Simulation summary

Within ωB97X-D3(BJ), the TS of the protolysis SiH2Cl2(g) + PH3(g) → PH2SiH2Cl(g) + HCl(g) (along the singlet reaction coordinate) is found to have a Si-Cl distance (breaking bond) of 2.88 Å, a Mayer bond order (MBO) of the Si–Cl bond being broken of 0.27, a H-P distance (breaking bond) of 1.53 Å, a Mayer bond order (MBO) of the H–P bond being broken of 0.66, a r(Si–P) for the bond being formed of 2.26 Å and a Mayer bond order of the forming Si-P bond of 0.89.